Calculated properties

crystal; space group; functional; remark; result; lab value
La5YGe4; P4/mmm; DFT (r2SCAN); -; mean atomic volume 27.0 Å³/atom; -
tetragonal CdGeN₂; P4₁2₁2, No. 92; r2SCAN+rVV10; -; formation enthalpy -0.12 eV/atom; -
rhombohedral Ba₆Si₂OS; R-3, No. 148; r2SCAN+rVV10; -; mean atomic volume 34.5 Å³/atom; -
tetragonal YZn₄Ge₂; P4₂/mnm, No. 136; DFT (r2SCAN); -; mean atomic volume 17.4 Å³/atom; -
Y4B; P21/m; DFT (r2SCAN); -; mean atomic volume 27.7 Å³/atom; -
triclinic YZnGaO₄; P-1, No. 2; DFT (r2SCAN); -; magnetic moment per atom 0.00 μB/atom; -
cubic Fr₃OI; Pm-3m, No. 221; DFT (r2SCAN); -; "crystallographic density D_x 6.20 g/cc; formation energy with respect to competing phases 96 meV per atom"; -
CrSbF10; P21/c; r2SCAN+U+rVV10; the magnetic order is undecided; "largest atomic magnetic moment 0.83 μB; magnetisation μ_0M 0.08 T; energy of the lowest non-ferromagnetic order relative to the ferromagnetic state 0.0 meV per magnetic atom"; -
cubic MgO; Pm-3m, No. 221; DFT (r2SCAN); -; formation enthalpy -2.16 eV/atom; MgO (Fm-3m): formation enthalpy -601.6 kJ/mol, or -3.118 eV/atom (298 K, microcrystal)
Mg2Cd5FeSn4O16; C2; r2SCAN+U; -; formation enthalpy -1.86 eV/atom; -
FeP3N6; P43212; PET-OMat, harmonic, on a structure that the potential relaxed and DFT didn't; -; "lowest zone-center optical phonon frequency (MLIP, imaginary shown as negative) 85 cm⁻¹; highest Γ-point phonon frequency without LO-TO splitting (machine-learning potential) 1118 cm⁻¹; MLIP-predicted frequency of the softest cell-doubling mode (negative for an unstable mode) 44 cm⁻¹; imaginary soft-mode frequency from an ML potential (most negative value, 0 if none) 0 cm⁻¹; phonon ω_max (MLIP) 1123 cm⁻¹; mean phonon frequency ⟨ω⟩ (MLIP) 567 cm⁻¹"; -
BeSnBi2; P4/nmm; r2SCAN+rVV10; -; "crystallographic density D_x 8.45 g/cc; formation energy with respect to competing phases 283 meV per atom; cohesive energy 2.83 eV/atom; density of states at the Fermi level 0.42 per eV per atom"; -
triclinic Sc₃WN₅; P-1, No. 2; DFT (r2SCAN); -; mean atomic volume 12.1 Å³/atom; -
tetragonal AgNiF₄; I4₁md, No. 109; DFT (r2SCAN); -; "largest atomic magnetic moment 1.67 μB; magnetisation μ_0M 0.00 T; energy of the lowest non-ferromagnetic order relative to the ferromagnetic state -54 meV per magnetic atom"; -
Bi2FeTe5; C2/m; r2SCAN+rVV10; -; formation enthalpy -0.16 eV/atom; -
ScTaB4; Immm; DFT (r2SCAN); -; "elastic shear modulus 256.4 GPa; modulus of elasticity 579 GPa"; -